Calculated properties

compound  case  theory  remark  result
bare bixbyite In2O3(111)  surface In atom (bonded to 5 O, and to O of the adsorbate; 1.0 Å below the adsorbate-free surface's top heavy atom; one of 3 alike) beside reacted H2O2 (split into HO2 (on In) and H (on O)), coverage 0.56 per nm²  PBEsol ΔSCF on r²SCAN+rVV10 geometries  other products may be lower  XPS chemical shift of In 3d5/2 from the substrate component 0.20 eV
bare In0.5Ga0.5As(110) surface  surface In atom (bonded to 3 As, and to F of the adsorbate; 0.5 Å below the adsorbate-free surface's top heavy atom) beside reacted SF6 (split into F3S (with no bond to the surface), F (on In), F (on As) and F (on Ga)), coverage 0.69 per nm²  r²SCAN ΔSCF on r²SCAN+rVV10 geometries  its lab check passed, but had no case like this; the alloy is an ordered stand-in; other products may be lower  XPS chemical shift of In 3d5/2 from the substrate component 0.33 eV; In 3d5/2 BE shift from the substrate line (initial-state part only) 0.04 eV; core-hole screening contribution to the In 3d5/2 BE shift relative to the substrate signal 0.29 eV
hydroxylated wurtzite ZnO(0001), with 5.6 bridging OH per nm²  In atom (in C4H12InN2; bonded to 2 N, and to 2 O of the surface) of the adsorbed product of the step O-H* + In(NMe2)3 → O-In(NMe2)2* + HNMe2, coverage 0.92 per nm²  r²SCAN ΔSCF on r²SCAN+rVV10 geometries  not checked against measurements; the slab has an unscreened polarization field; the product may have lower forms  core-level In 3d5/2 binding-energy shift (relative to In bonded to 3 N in gaseous In(NMe2)3) -3.13 eV; initial-state part of the In 3d5/2 shift (relative to In bonded to 3 N in gaseous In(NMe2)3) -2.21 eV; final-state (screening) part of the In 3d5/2 shift (relative to In bonded to 3 N in gaseous In(NMe2)3) -0.92 eV
bare InP(110)  surface In atom (bonded to 3 P, and to O of the adsorbate; 0.5 Å below the adsorbate-free surface's top heavy atom) beside intact adsorbed HCOOH, coverage 0.68 per nm²  HSE06 ΔSCF on r²SCAN+rVV10 geometries  its lab check passed, but had no case like this  XPS chemical shift of In 3d5/2 from the substrate component 0.14 eV